Computed values

According to r²SCAN, a Ga atom (bonded to 5 O; 2.17 Å from the defect) at an O vacancy (charge 0; the missing O was bonded to 2 In and 1 Ga; nearest metals In at 1.7 Å, In at 1.8 Å, Ga at 2.2 Å, Ga at 2.9 Å and In at 3.4 Å) in amorphous InGaZnO4 of low density (5.24 g/cm³) (remark: such values missed their lab check; a learned potential made the glass) has a quadrupole coupling C_Q of ⁷¹Ga of 10.9 MHz and a field-gradient asymmetry η of 0.71.
According to RPBE//rev-vdW-DF2, the reaction TiF4* + Al* → TiF3* + AlF* on Al-terminated γ-TiAl(110) (remark: this method puts whole depositions too far uphill; may include the slab's own magnetism) has a reaction energy (each species adsorbed separately) of -0.15 eV.
According to LAK + defect scattering theory, La at a substitutional site in elemental rhodium (space group Fm3̄m, no. 225) has a residual resistivity in the dilute limit of 3.50 μΩ cm per at.%.
At the r²SCAN level, wurtzite GaN co-doped with Ca (8.33% of cation sites) and Hf (8.33% of cation sites) ((0001) monodomain film, in-plane biaxial strain -2%, a single quasi-random Ga₄₀Ca₄Hf₄N₄₈ configuration) (remark: not checked against measurements) shows a piezoelectric constant e33 of 0.68 C/m², a piezoelectric constant e31 of -0.58 C/m², a piezoelectric constant e15 of -0.42 C/m² and a piezoelectric constant e31,f of a clamped film of -0.81 C/m².
At the transition-state theory on ωB97M-V//r2SCAN+rVV10 level, the etch step *GaF + *N + HF(g) + H2O(g) → *GaF-F + *N-H + H2O(g) (HF splitting its H-F bond over GaF and N, with H2O as the proton's relay) on GaN(10-10), with one F on each top Ga and one H on each top N (0.99 nm² cell) (remark: not checked against measurements) shows a log10 of the rate constant of crossing the barrier in s⁻¹ (from the adsorbed state, 25 °C) of -28.2, a log10 of the rate constant of crossing the barrier in s⁻¹ (from the adsorbed state, 250 °C) of -11.4 and a log10 of the rate constant of crossing the barrier in s⁻¹ (from the adsorbed state, 600 °C) of -2.5.
At the transition-state theory on optB88-vdW//r2SCAN+rVV10 level, bis(ethylcyclopentadienyl)ruthenium adsorbed on a full inhibitor layer of benzenethiol (bound by PhSH → C6H5* + S* + ½ H2; 1.9 per nm²), less one molecule per cell, on clean Ru(0001) (1.57 nm² periodic slab, gas held at 10 Pa) (remark: not checked against measurements; the inhibitors move aside, over an unknown barrier; with estimated vibrations) shows a log10 of the equilibrium fractional coverage by the intact molecule, ignoring reactions (250 °C) of 0.0.
According to r²SCAN, an In atom (bonded to 6 O; to 5 O without the defect; 2.04 Å from the defect) at an O vacancy holding one H (charge +1; as H on metal; the missing O was bonded to 3 In and 1 Zn; nearest metals In at 2.0 Å, In at 2.3 Å, In at 2.5 Å, Zn at 2.6 Å and Zn at 2.6 Å) in a-InZnO (In:Zn = 1:1) (remark: such values missed their lab check, which had only other elements; a learned potential made the glass) has a quadrupole coupling C_Q of ¹¹⁵In of -154 MHz and a field-gradient asymmetry η of 0.83.
According to r²SCAN, an In atom (neighbours O at 2.14, 2.15, 2.16, 2.18, 2.20 and 2.33 Å; nearest metal Zn at 3.13 Å; 5.2 Å from the defect) at an O vacancy (charge +1; the missing O was bonded to 2 In and 2 Zn; nearest metals In at 2.0 Å, Zn at 2.0 Å, In at 2.5 Å, Zn at 2.7 Å and Zn at 3.1 Å) in amorphous In-Ga-Zn oxide (In:Ga:Zn = 5:1:6) (remark: a learned potential made the glass; it may ionize in a larger cell; this form is never the stable one in HSE06) has a net s spin on the atom (in its PAW sphere) of 0.009 electrons, a net p spin on the atom (in its PAW sphere) of 0.005 electrons and a net d spin on the atom (in its PAW sphere) of 0.001 electrons.
At the a collision-limit estimate on ωB97M-V//PBE0-D3(BJ) level, the gas-phase reaction SiBr2 → SiBr + Br (remark: not checked against measurements) shows a log10 of an upper bound on the high-pressure rate constant in s⁻¹ (200 °C) of -23.7, a log10 of an upper bound on the high-pressure rate constant in s⁻¹ (300 °C) of -16.8 and a log10 of an upper bound on the high-pressure rate constant in s⁻¹ (400 °C) of -12.0.
According to r2SCAN+rVV10, an unsupported (1̄11) nanosheet comprising 5 cationic layers of m-ZrO₂ (P21/c) (adsorbate density 3 H₂O/44 Å² on each face) (remark: not checked against measurements) has a mean bond length of OH bound to 2 cations (at the surface) of 2.21 Å, a mean Bader charge of OH bound to 2 cations (at the surface) of -0.71 e, a mean bond length of H2O bound to 1 cation (at the surface) of 2.32 Å and a mean Bader charge of H2O bound to 1 cation (at the surface) of 0.00 e.
According to scalar-relativistic MP2, an isolated pair of neutral Li and Pt atoms (lowest electronic state found, classical scattering by the repulsive part of the potential, by centre-of-mass energy) (remark: not checked against measurements) has a momentum-transfer cross section (at 100 eV) of 2.08 Å², a momentum-transfer cross section (at 300 eV) of 1.15 Å², a momentum-transfer cross section (at 1000 eV) of 0.532 Å² and a momentum-transfer cross section (at 3000 eV) of 0.226 Å².
According to rev-vdW-DF2//r2SCAN+rVV10, the reaction Mo(MeCp)(CO)2(NO) → O* + C8H7MoNO2* (Mo(MeCp)(CO)2(NO) = dicarbonyl(methylcyclopentadienyl)(nitrosyl)molybdenum) at a full inhibitor layer of bis(dimethylamino)dimethylsilane (bound by SiMe2(NMe2)2 → SiC6H17N2* + ½ H2; 2.0 per nm²), less one molecule per cell, on clean Mo(110) (cell footprint 1.54 nm²) (remark: not checked against measurements) has a reaction energy (from the separated reactants to the adsorbed products) of -9.86 eV.
According to r2SCAN+rVV10, AlH3(NMe3) adsorbed on bare C54-TiSi2(001) (coverage 0.64 per nm², intact) (remark: not checked against measurements; the thin slab distorts; the surface is metastable, as it has a lower form) has an adsorption energy (negative if bound) of -2.32 eV.
According to r2SCAN+rVV10, a free-standing (110) slab of polar orthorhombic (Pca21) Hf₀.₅Zr₀.₅O₂ with 8 cation layers (unpassivated surfaces, -3% equibiaxial strain, polar direction c, Hf and Zr ordered in alternate layers) (remark: not checked against measurements; it may have no barrier to the lower form; only metastable; the k-mesh can miss a band edge) has an ionisation energy (mean of both faces) of 5.49 eV, an electron affinity (mean of both faces) of 1.68 eV and a theoretical band gap (counting any surface states) of 3.81 eV.
According to r²SCAN, substitutional Ca on the Hf site in monoclinic hafnium(IV) oxide (space group P2₁/c, no. 14) (net magnetization 1 μB (q = -1), 0 μB (q = -2)) (remark: one charge is never the lowest (negative U); this method missed its lab check) has a transition level above valence band (-1/-2) of 0.28 eV and a transition level below conduction band (-1/-2) of 4.31 eV.
At the rev-vdW-DF2 level, HN(CH₃)₂ on Si-terminated tetragonal WSi₂(112) shows a shortest bond from adsorbate N to surface Si of 2.00 Å and a C-N bond length within the adsorbate of 1.49 Å.
At the CCSD(T)//ωB97X-D3(BJ) level, the gas-phase dissociative ionization e⁻ + HfCl2(OEt) → HfCl(OEt) + Cl⁺ + 2 e⁻ (remark: not checked against measurements; the spin-orbit correction may lower a closed shell slightly too much) shows a thermochemical threshold energy at 0 K of 17.88 eV.
According to ωB97X-D3(BJ), gaseous SiEtCl2⁻ (singlet, anion of: dichloro(ethyl)silicon) has a Hirshfeld charge on the Si atom of -0.07 e, a Hirshfeld charge on the ethyl ligand of -0.30 e and a Hirshfeld charge on each Cl atom of -0.32 e.
At the scalar-relativistic CCSD(T) level, an isolated system of one neutral niobium atom and one neutral ruthenium atom (ΔE = E_pair − ΣE_atom, lowest electronic state identified) (remark: not checked against measurements) shows an interaction energy (0.45 Å apart) of 3619.6 eV, an interaction energy (0.5 Å apart) of 2613.4 eV, an interaction energy (0.6 Å apart) of 1476.6 eV, an interaction energy (0.7 Å apart) of 879.4 eV, an interaction energy (0.8 Å apart) of 520.9 eV and an interaction energy (0.9 Å apart) of 303.6 eV.
According to LAK ΔSCF on r2SCAN geometries, a Ga atom (with a share of the trapped electrons; neighbours O at 1.88, 1.90 and 1.94 Å; nearest metal Ga at 2.36 Å; 1.5 Å from the defect) at an O vacancy (charge 0; the missing O was bonded to 3 Ga; nearest metals Ga at 1.5 Å, Ga at 1.7 Å, Ga at 2.7 Å, Zn at 3.1 Å and Zn at 3.2 Å) in a-GaZnO (Ga:Zn = 1:1) (remark: not checked against measurements; a learned potential made the glass) has a core-level Ga 2p binding-energy shift (relative to its element's mean in the defect-free film) of -0.31 eV.
According to rev-vdW-DF2, a single Ge dopant replacing a host atom 2.1 Å under the Cu(111) surface has a height of Ge above the clean surface's top atoms of -2.06 Å, a displacement of Ge from the lattice site of 0.00 Å, a distance from Ge to the nearest Cu of 2.57 Å, a Bader charge of Ge of 0.06 e and a largest displacement of a host atom of 0.06 Å.
At the ωB97M-V//r2SCAN+rVV10 level, SiH3(NMe2) adsorbed on Si(111), with one Cl on each top Si atom (molecular adsorption, coverage 0.87 nm⁻²) (remark: not checked against measurements) shows an adsorption energy (negative if bound) of -0.37 eV.
At the r2SCAN+rVV10 level, the band of the torsion of OH bonded to Si (mixed with the motion of the slab's own bonds; skeletal bend at Si bonded to four O; 5 modes per cell) on α-quartz SiO2(10-10) with 7.6 vicinal silanols per nm² (cell covering 1.3 square nanometres) (remark: less sure, as it couples to atoms that were held) shows a share of the named motion in the band of 46 %.
According to HSE06 on r2SCAN+rVV10 geometries, HfO₂:(Y,Nb) in the polar Pca2₁ phase, on 12.5% and 12.5% of cation sites respectively (zero pressure, one Hf₂₄Y₄Nb₄O₆₄ SQS) (remark: not checked against measurements) has a theoretical band gap (counting any defect levels) of 4.54 eV.
According to r²SCAN, H substituting for O in a stack of amorphous HfO₂ sandwiched between TiN(001) electrodes, with 5.2 nm⁻² of excess O (in amorphous HfO₂, 9.5 Å from the outermost electrode layer at interface 1, site with 4 Hf nearest neighbours, areal density 8.6×10¹³ cm⁻²) (remark: one site in one model) has a charge state at the electrode's Fermi level of 1 e, a number of Bader electrons that the electrode gains from the defect of 0.34, a Bader charge of the H atom of -0.65 e and a length of the H atom's shortest bond, to Hf of 2.11 Å.
At the ωB97M(2)//PBE0-D3(BJ) level, the gas-phase reaction V(vinyl)4 → VH(vinyl)3 + C2H2 (remark: not checked against measurements) shows a reaction enthalpy at 298 K of 152.5 kJ/mol.
At the scalar-relativistic MP2 level, an isolated system of one neutral silver atom and one neutral rhenium atom (lowest unrestricted SCF solution located) (remark: unlike r2SCAN's) shows a net number of unpaired spins (1.4 Å apart) of 2.
At the GGA-PBEsol level, a Mg interstitial in 4H-carborundum (polytype 4H, total charge Q = +2) (remark: from a small supercell, whose images affect the defect strongly) shows a distance from Mg to C (the 3 nearest C) of 2.02 Å, a stretching force constant between Mg and C (the 3 nearest C) of 8.1 eV/Å², a distance from Mg to Si (the 3 nearest Si) of 2.24 Å, a stretching force constant between Mg and Si (the 3 nearest Si) of 12.2 eV/Å², a distance from Mg to C (the 4th to 6th nearest C) of 2.38 Å and a stretching force constant between Mg and C (the 4th to 6th nearest C) of 0.1 eV/Å².
According to HISS, near-interface V_O, monoclinic HfO₂(001) on amorphous SiO₂ (interface 1, 3.4 Å deep in monoclinic HfO₂, 3 bonds to Hf) (remark: one site in one model; the same calculation in HSE06 missed its lab check) has an effective correlation energy U (charge -1) of -0.24 eV.
At the ωB97M(2)//PBE0-D3(BJ) level, the gas-phase reaction CuCp(PH3) → CuCp + PH3 (remark: this method missed its lab check) shows a bond dissociation enthalpy at 298 K of 199.3 kJ/mol.
At the HSE06+D3(BJ)//r2SCAN+rVV10 level, an isolated Au atom adsorbed on the clean α-Al₂O₃(0001) surface (remark: the same calculation in r2SCAN+rVV10 missed its lab check on metal adatoms) shows an adsorption energy from the free atom (negative if bound) of -0.961 eV.
According to transition-state theory on PBEsol with r2SCAN+rVV10's prefactor, Mo/Mo(2 ML)/W(110) (single adatom, pseudomorphic film) (remark: not checked against measurements; the added element's arrangement is assumed) has a rate per path of hopping in the easiest direction (25 °C) of 44 s⁻¹, a rate per path of hopping in the easiest direction (100 °C) of 6100 s⁻¹, a rate per path of hopping in the easiest direction (250 °C) of 1.7e+06 s⁻¹ and a rate per path of hopping in the easiest direction (400 °C) of 3.9e+07 s⁻¹.